r²SCAN+rVV10 predicts that the etch step (*Ge)GeH2F + HCl(g) → *GeH + GeH2ClF(g) (HCl breaking the last Ge-Ge back bond) on Ge(111), with one H on each top Ge atom (1.25 nm² cell) has an out-of-plane dipole change per cell at the transition state (relative to the surface before reaction, positive outwards) of -0.14 e Å, a Hirshfeld charge of the reacting Cl in the TS of -0.23 e, a Hirshfeld charge of the reacting H in the TS of -0.02 e and a change in outward dipole moment per cell after the reaction step and removal of any gaseous product, relative to the surface before the step of 0.09 e Å.
r²SCAN+rVV10 gives the etch step (*Ge)(*Si)(*SiCl)GeCl + Cl2(g) → (*Ge)(*Si)GeCl2 + *SiCl2 (Cl2 breaking the Ge-Si dimer bond) on dimerized Si₀.₅Ge₀.₅(100)-(2×1) with all dimer atoms singly capped by chlorine (at the Ge that starts bonded to Cl at 2.16, Si at 2.41, Si at 2.47 and Ge at 2.44 Å, whose 2.47 Å bond breaks, 1.22 nm² cell) (remark: a state is metallic, and so sensitive to the k-mesh; one random arrangement of the alloy) an out-of-plane dipole change per cell at the transition state (relative to the surface before reaction, positive outwards) of -0.15 e Å, a Hirshfeld charge of the reacting Ge in the TS of 0.11 e and a Hirshfeld charge of the reacting Si in the TS of 0.11 e.